Computed values

formula, functional, remark, dissociation energy at 0 K [eV]
gas-phase dissociation Cu(OAc)2⁻ (rearranged) → Cu(OAc) + OAc⁻, ωB97M-V//ωB97X-D3(BJ), not checked against measurements; the double hybrid and the other functionals disagree, 2.85
the gas-phase dissociation Hf(EtCp)(NMe2)⁻ → Hf(EtCp) + NMe2⁻, ωB97M-V//ωB97X-D3(BJ), not checked against measurements, 3.65
gas-phase bond cleavage in SOCl⁻ yielding SO + Cl⁻, ωB97M-V//ωB97X-D3(BJ), not checked against measurements; a ground state's spin is unsure, 0.60
gas-phase dissociation InHMeCl⁺ → InHCl⁺ + CH3, ωB97M-V//ωB97X-D3(BJ), not checked against measurements, 0.78
gas-phase dissociation SnMe3(SMe)⁻ → SnMe2(SMe)⁻ + CH3, ωB97M-V//ωB97X-D3(BJ), not checked against measurements; the ion is at best metastable, 0.73
the gas-phase dissociation WF5(OH)⁻ → WF5 + OH⁻, ωB97M-V//ωB97X-D3(BJ), not checked against measurements, 5.12
the gas-phase dissociation Zr(NEtMe)2⁺ (rearranged) → Zr(NEtMe)⁺ (rearranged) + NEtMe, ωB97M-V//ωB97X-D3(BJ), not checked against measurements, 4.38
the gas-phase dissociation InH3(OH2)⁺ (in loosely held pieces) → InH2(OH2)⁺ + H, ωB97M-V//ωB97X-D3(BJ), not checked against measurements, 0.03